DFT results

monoclinic Y6SnSb2Te3 in No. 12
functional: r²SCAN+rVV10
calculated E_gap with SO coupling: 0.00 eV

monoclinic InAsS in No. 11
functional: HSE06
calculated E_gap with SO coupling: 0.00 eV

trigonal RbNaHg2Sb2 in No. 164
functional: HSE06
calculated E_gap with SO coupling: 0.00 eV

tetragonal WCoPt2 in No. 139
functional: r2SCAN
calculated E_gap with SO coupling: 0.00 eV

In5GaS8 in I-4
functional: HSE06
calculated E_gap with SO coupling: 0.00 eV

Gd2CoSn4 in Amm2
functional: r2SCAN
calculated E_gap with SO coupling: 0.00 eV

Ba9Sb3N2 in P-3m1
functional: r²SCAN+rVV10
calculated E_gap with SO coupling: 0.00 eV

tetragonal Fe2Pt3Ag in No. 123
functional: r2SCAN
calculated E_gap with SO coupling: 0.00 eV

Ba3In3Sn in C2/m
functional: r2SCAN
calculated E_gap with SO coupling: 0.00 eV

Mg9Sn5 in R-3
functional: HSE06
calculated E_gap with SO coupling: 0.00 eV

orthorhombic Ca6Au5Sb in No. 71
functional: r2SCAN
calculated E_gap with SO coupling: 0.00 eV

MgRuIrSn in F-43m
functional: r2SCAN
calculated E_gap with SO coupling: 0.00 eV

tetragonal SrPd4Sn6 in No. 121
functional: r2SCAN
calculated E_gap with SO coupling: 0.00 eV

tetragonal CrFePt2 in No. 119
functional: r2SCAN
calculated E_gap with SO coupling: 0.00 eV

Sn5S6 in C2/m
functional: HSE06
calculated E_gap with SO coupling: 0.00 eV

orthorhombic Sn3Se in No. 25
functional: r²SCAN+rVV10
calculated E_gap with SO coupling: 0.00 eV